Task: estimate the r2SCAN meta-GGA result for NiYbSi2 (No. 63).
Answer: rate of change of the top mode's frequency with pressure 5.7 cm-1/GPa, −d ln ω_max/d ln V 1.50, lowest mode gamma of vibrations at 50 cm-1 or higher 0.7 and B0 114 GPa

Q: What does HSE06 + SOC give for holes in TaO2 (No. 88)?
A: The thermoelectric power (TEP) at 600 K with doping of 1e+18 per cubic centimetre is 770 uV/K, the thermoelectric power (TEP) at 600 K with doping of 1e+19 per cubic centimetre is 573 uV/K, the thermoelectric power (TEP) at 600 K with doping of 1e+20 per cubic centimetre is 375 uV/K and the thermoelectric power (TEP) at 600 K with doping of 1e+21 per cubic centimetre is 179 uV/K.